First-principles data

Formula	Symmetry	Theory	Remark	Result
trigonal cerium oxyselenide	P-3m1	r2SCAN	-	maximum atomic magnetic moment μ<sub>max</sub> 0.90 Bohr magnetons; net magnetization 0.00 T; ferromagnetic stabilization energy relative to the lowest competing magnetic order -4 meV per magnetic atom
GaMoO4	I41md	r²SCAN+U+rVV10	-	maximum atomic magnetic moment μ<sub>max</sub> 0.54 Bohr magnetons; net magnetization 0.00 T; ferromagnetic stabilization energy relative to the lowest competing magnetic order -10 meV per magnetic atom
Mn13Ga4Ge2Sb2O28	C2/m	r²SCAN+U	the magnetic order is undecided	maximum atomic magnetic moment μ<sub>max</sub> 4.32 Bohr magnetons; net magnetization 0.10 T; ferromagnetic stabilization energy relative to the lowest competing magnetic order -45 meV per magnetic atom
rhombohedral Sm<sub>2</sub>Co<sub>2</sub>Cl	R-3m	r2SCAN	4f moments left out; the magnetic order is undecided	maximum atomic magnetic moment μ<sub>max</sub> 1.63 Bohr magnetons; net magnetization 0.00 T; magnitude of the spin polarization at the Fermi level 0.00 %; ferromagnetic stabilization energy relative to the lowest competing magnetic order -3 meV per magnetic atom
tetragonal TiAg<sub>15</sub>	P4/mmm	r2SCAN	-	maximum atomic magnetic moment μ<sub>max</sub> 1.38 Bohr magnetons; net magnetization 0.00 T; magnitude of the spin polarization at the Fermi level 0.00 %; ferromagnetic stabilization energy relative to the lowest competing magnetic order -43.9 meV per magnetic atom
Ruddlesden-Popper Sr<sub>3</sub>Fe<sub>2</sub>O<sub>6</sub>	-	r²SCAN+rVV10	-	maximum atomic magnetic moment μ<sub>max</sub> 3.56 Bohr magnetons; net magnetization 0.00 T; ferromagnetic stabilization energy relative to the lowest competing magnetic order -264 meV per magnetic atom
ZrNbCo4	F-43m	r2SCAN	-	maximum atomic magnetic moment μ<sub>max</sub> 1.50 Bohr magnetons; net magnetization 0.77 T; magnitude of the spin polarization at the Fermi level 39 %; ferromagnetic stabilization energy relative to the lowest competing magnetic order 22 meV per magnetic atom
Ba17HgCr12S36	P1	HSE06	the magnetic order is undecided	maximum atomic magnetic moment μ<sub>max</sub> 2.90 Bohr magnetons; net magnetization 0.00 T